Computed values

Crystal, Symmetry, Theory, Shear modulus [GPa], Young's modulus [GPa], measured
Ni4GaSi7, P-43m, r2SCAN, 72, 188, -
tungsten germanide W₃Ge, "P4/nmm, #129", r2SCAN, 162, 403, -
Hf₂ZrTa₂FeOs₆Ir₃Al₅, "P1, #1", r2SCAN, 141, 357, -
NaGd2Os5Si5, P4/nmm, r2SCAN, 63, 160, -
NaNi₂Al₂Ge₂SbO₁₂, "C2, #5", r2SCAN+U, 36, 93, -
Cu₂SiSe₃, "Cmc2₁, #36", r2SCAN+rVV10, 32, 83, -
Cs₃Ga₂BTe₂S₄, "C2/c, #15", r2SCAN+rVV10, 6, 17, -
Cu₂MgGeSe₄, "I-4, #82", r2SCAN, 25, 67, -
LiAlSi2O6, C2/c, r2SCAN, 85, 215, "shear modulus 72 GPa (spodumene, single crystal, 298 K, isotropic average); LiAlSi2O6 (keatite type, P41212): Young's modulus 118 GPa (ceramic)"
intermetallic Ta₃Au₄, "I4/mmm, #139", PBEsol, 67, 182, -
NiAs-type BaO, P63/mmc, PBEsol, 30, 79, BaO (Fm-3m): shear modulus 36.7 GPa
SbOF3, P21/m, r2SCAN+rVV10, 27, 64, -